formula & symmetry & system & theory & plasma energy of the free electrons [eV] \\
\hline
hexagonal LuHg$_3$ & P6$_3$/mmc & - & r²SCAN+rVV10, from the optical spectrum & 5.94 \\
cubic BaSn$_3$ & Pm$\bar{3}$m & wavelength: 532, thickness: 10 & PBE, from the optical spectrum & 4.28 \\